Calculated properties

compound; system; theory; remark; result
initially bare Al(110), after adsorbing 8.9 N per nm²; reaction 1/2 N2(g) → N(surface), 0.90 nm² cell; RPBE//r2SCAN+rVV10; "r2SCAN+rVV10 missed its lab check; a rebuilt layer, which a real surface needn't reach"; "integral reaction energy at this coverage, averaged from zero coverage -1.37 eV; mean energy of reaction for raising the coverage from 6.7 per nm² to this value -1.96 eV"
O-covered diamond(100) at 15.8 O atoms/nm², starting from the clean (2×1) symmetric-dimer surface; reaction O(g) → O(surface), 1.01 nm² cell; r2SCAN+rVV10; "this method missed its lab check on metals; a rebuilt layer, which a real surface needn't reach; r2SCAN+rVV10's magnetism here may be an artefact"; integral reaction energy at this coverage, averaged from zero coverage -5.85 eV
rearranged OH-terminated amorphous InGaZnO4 with 1.7 OH/nm² replaced by Cl; reaction OH(surface) + HCl(g) → Cl(surface) + H2O(g), 1.16 nm² cell; RPBE//r2SCAN+rVV10; "not checked against measurements; one patch of a glass that a learned potential made"; "integral reaction energy at this coverage, averaged from zero coverage -0.77 eV; mean energy of reaction for raising the coverage from 0.9 per nm² to this value -0.57 eV"
surface obtained from clean α-Al2O3(0001) by exchanging 0.7 O/nm² for 2 F apiece; reaction O(surface) + 2 HF(g) → 2 F(surface) + H2O(g), 1.37 nm² cell; r2SCAN+rVV10; not checked against measurements; integral reaction energy at this coverage, averaged from zero coverage -2.63 eV